Calculated properties

Crystal; System; Functional; Result
aqueous [Zn(C3H6NO2)(H2O)4]⁺; "octahedral, singlet, ligand bound by 1 amine N and 1 carboxyl O; ligand, in any protonation state: β-alaninate"; B3LYP-D4/C-PCM with no outer waters; "bond length from Zn to the ligand's carboxyl O 2.046 Å; bond length from Zn to the ligand's amine N 2.086 Å; shortest bond length from Zn to water 2.160 Å; longest bond length from Zn to water 2.197 Å"
aqueous [Zn(C₈H₄O₄)(H₂O)₅] complex; "octahedral, singlet, ligand bound by 1 carboxyl O; ligand, in any protonation state: phthalate"; B3LYP-D4/C-PCM with no outer waters; "bond length from Zn to the ligand's carboxyl O 2.039 Å; shortest bond length from Zn to water 2.122 Å; longest bond length from Zn to water 2.164 Å"
[Zn(C₂H₃O₃)(H₂O)₄]⁺ dissolved in water; "octahedral, singlet, ligand bound by 1 alcohol OH and 1 carboxyl O, protonated at coordinated alcohol O; ligand, in any protonation state: glycolate"; B3LYP-D4/C-PCM with no outer waters; "bond length from Zn to the ligand's carboxyl O 2.035 Å; bond length from Zn to the ligand's alcohol OH 2.154 Å; shortest bond length from Zn to water 2.111 Å; longest bond length from Zn to water 2.164 Å"